- I4/mmm WSi2(110) on Pm-3m CoAl(110): r2SCAN+rVV10 work of separation (WoS) 4.28 J/m², d_min (film–substrate) 2.29 Å, Φ(WSi2) − Φ(CoAl) -0.701 eV
- Pnma BaBr2(001) on Fm-3m GeTe(100): r2SCAN+rVV10 work of separation (WoS) 0.347 J/m², d_min (film–substrate) 3.06 Å, interfacial dipole energy -0.0523 eV
- Fddd Sc2S3(001) on Cmcm Ta3N5(001): r2SCAN+rVV10 work of separation (WoS) 1.36 J/m², d_min (film–substrate) 2.25 Å, interfacial dipole energy 0.474 eV
- cubic YMg(100) grown on orthorhombic Sr2Si(001): r2SCAN+rVV10 (remark: this method failed a lab check: work of separation) work of separation (WoS) 1.13 J/m²
- interface between CuPd(110) and La2O3(0001): r2SCAN+rVV10 (remark: this method failed a lab check: a work of adhesion's change between two substrates) interfacial cleavage energy 1.24 J/m², metal–substrate work of adhesion Wa (not exceeding 2σ_metal) 1.24 J/m², contact angle 111 °
- Fm-3m Ag(111) on R-3m RbDyO2(10-14): r2SCAN+rVV10 (remark: this method failed a lab check: work of separation) work of separation (WoS) 0.658 J/m²
- cubic HoNiSb(110) grown on monoclinic As2Se3(010): r2SCAN+rVV10 work of separation (WoS) 1.22 J/m², d_min (film–substrate) 2.36 Å, interfacial dipole energy -0.850 eV
- Fm-3m Al(111) on Pnma AlO2H(100), fit 2: r2SCAN+rVV10 (remark: this method failed a lab check: work of separation) work of separation (WoS) 0.287 J/m²
- cubic RbCaF3(110) grown on monoclinic Cu2GeSe3(010): r2SCAN+rVV10 work of separation (WoS) 0.694 J/m², d_min (film–substrate) 1.86 Å, interfacial dipole energy -1.57 eV
- I4/mmm In(110) on P213 PdGa(100): r2SCAN+rVV10 work of separation (WoS) 1.77 J/m², d_min (film–substrate) 2.69 Å, Φ(In) − Φ(PdGa) -0.367 eV
- W(110) [Im-3m] grown on orthorhombic SiSe2(110): r2SCAN+rVV10 (remark: this method failed a lab check: work of separation) work of separation (WoS) 1.33 J/m²
- cubic TiC(100) grown on rhombohedral CuAlO2(11-20): r2SCAN+rVV10 (remark: this method failed a lab check: work of separation) work of separation (WoS) 1.03 J/m²
- Pnma Ru4Si3(010) on R-3m CdCN2(01-12): r2SCAN+rVV10 (remark: this method failed a lab check: work of separation) work of separation (WoS) 1.08 J/m²
- cubic CdS(110) grown on orthorhombic K2SO4(010): r2SCAN+rVV10 work of separation (WoS) 0.513 J/m², d_min (film–substrate) 2.29 Å, interfacial dipole energy 1.01 eV
- hexagonal NiSb(10-11) grown on hexagonal WN(10-10): r2SCAN+rVV10 work of separation (WoS) 1.74 J/m², d_min (film–substrate) 1.94 Å, Φ(NiSb) − Φ(WN) -0.594 eV
- interface between Nb(110) and TiAl-terminated Ti3AlN(001): r2SCAN+rVV10 interfacial cleavage energy 3.41 J/m², metal–substrate work of adhesion Wa (not exceeding 2σ_metal) 3.41 J/m², contact angle 67.8 °, interfacial separation 2.35 Å
- tetragonal Sn(100) grown on orthorhombic SrHfO3(001): r2SCAN+rVV10 (remark: this method failed a lab check: work of separation) work of separation (WoS) 0.867 J/m²
- cubic CaO(100) grown on hexagonal MoSe2(0001): r2SCAN+rVV10 work of separation (WoS) 0.406 J/m², d_min (film–substrate) 3.19 Å, interfacial dipole energy -0.553 eV
- tetragonal In(101) grown on cubic PtIn2(111): r2SCAN+rVV10 work of separation (WoS) 1.35 J/m², d_min (film–substrate) 2.75 Å, Φ(In) − Φ(PtIn2) -0.349 eV
- cubic K(110) grown on monoclinic HfSe3(001): r2SCAN+rVV10 (remark: this method failed a lab check: work of separation) work of separation (WoS) 1.37 J/m²
- hexagonal MoS2(0001) grown on cubic KMgH3(110): r2SCAN+rVV10 work of separation (WoS) 0.250 J/m², d_min (film–substrate) 2.71 Å, interfacial dipole energy 0.0876 eV
- I41/amd Sn(110) on P63/mmc Ti3SiC2(0001): r2SCAN+rVV10 work of separation (WoS) 3.14 J/m², d_min (film–substrate) 2.77 Å, Φ(Sn) − Φ(Ti3SiC2) -0.288 eV
- trigonal Ta2C(0001) grown on rhombohedral MgTiO3(01-12): r2SCAN+rVV10 (remark: this method failed a lab check: work of separation) work of separation (WoS) 2.39 J/m²
- orthorhombic GeSe(100) grown on trigonal TiS2(0001): r2SCAN+rVV10 work of separation (WoS) 0.398 J/m², d_min (film–substrate) 3.22 Å, interfacial dipole energy -1.01 eV